DFT results

HSE06 predicts that Na3ClBr2 (P-3m1, #164) has a C33 of 36.45 GPa, a C44 of 14.66 GPa, a Poisson's ratio (Voigt–Reuss–Hill average) of 0.252, an isotropic aggregate VP of 3.683 km/s, a polycrystalline shear wave velocity of 2.122 km/s and a θD from elastic constants of 238.6 K.
PBEsol predicts that AuFe4Ti5 (P4/mmm, #123) has a C33 of 290.6 GPa, a C44 of 72.69 GPa, a Poisson's ratio (Voigt–Reuss–Hill average) of 0.322, an isotropic aggregate VP of 6.002 km/s, a polycrystalline shear wave velocity of 3.076 km/s and a θD from elastic constants of 433.8 K.
PBEsol predicts that Cu2Mg2Ca3P4 (P-3m1, #164) has a C33 of 101.3 GPa, a C44 of 47.99 GPa, a median ħω of optical transitions of 3.323 eV, a Poisson's ratio (Voigt–Reuss–Hill average) of 0.213, an isotropic aggregate VP of 6.445 km/s and a polycrystalline shear wave velocity of 3.890 km/s.
PBEsol predicts that Sn2TiSc3N2 (P3m1, #156) has a C33 of 248.4 GPa, a C44 of 82.46 GPa, a Poisson's ratio (Voigt–Reuss–Hill average) of 0.227, an isotropic aggregate VP of 6.376 km/s, a polycrystalline shear wave velocity of 3.791 km/s and a θD from elastic constants of 497.6 K.